DFT results

WC run on tetragonal Al₃RuTi₂ (space group I-4m2, No. 119) (remark: doubtful: it includes the strain energy of another functional's geometry) finished: enthalpy of formation = -0.48 eV/atom
PBE+D3(BJ) run on monoclinic ordered NbS₀.₇₅Se₀.₅Te₀.₇₅ (space group Pm, No. 6) finished: DOS within ~0.4 eV of EF = 0.699 states/eV per atom